Simulation summary

CaAgZnF6 (P42nm)
functional: DFT-r2SCAN
volume per atom: 13.9 A^3/atom

TaNb2Mn (I4/mmm)
functional: DFT-r2SCAN
interband contribution to ε2 at 3 eV: 23
interband contribution to ε2 at 5 eV: 14